DFT results

Au_1 on Mo(211) | RPBE (remark: the same calculation in r2SCAN+rVV10 missed its lab check on metal adatoms) | atomic adsorption energy with respect to the isolated atom (negative means binding): -3.373 eV
Mg_1 on W(211) | RPBE (remark: the same calculation in r2SCAN+rVV10 missed its lab check on metal adatoms) | atomic adsorption energy with respect to the isolated atom (negative means binding): -2.158 eV
single Ti atom adsorbed on the Cu(110) surface at a biaxial tensile strain of 1.5% | DFT-PBEsol (remark: the same calculation in r2SCAN+rVV10 missed its lab check on metal adatoms; the adatom is metastable, as it's lower once it enters or rearranges the surface) | atomic adsorption energy with respect to the isolated atom (negative means binding): -4.674 eV
single Ir adatom on monolayer h-BN under 3% of biaxial tension | rev-vdW-DF2 (remark: the same calculation in r2SCAN+rVV10 missed its lab check on metal adatoms; functionals disagree on its spin) | atomic adsorption energy with respect to the isolated atom (negative means binding): -1.527 eV
single Ga atom adsorbed on monolayer MoSe2 | DFT-PBEsol (remark: the same calculation in r2SCAN+rVV10 missed its lab check on metal adatoms) | atomic adsorption energy with respect to the isolated atom (negative means binding): -1.370 eV
adsorbed Cl monomer on the clean (0001) surface of beta-Si3N4 | DFT-PBEsol (remark: not checked against measurements; the adatom is metastable, as it's lower once it enters or rearranges the surface; the surface is metastable, as it has a lower form) | atomic adsorption energy with respect to the isolated atom (negative means binding): -3.291 eV
a single S adatom on Ir(100) | DFT-PBEsol (remark: not checked against measurements) | atomic adsorption energy with respect to the isolated atom (negative means binding): -6.529 eV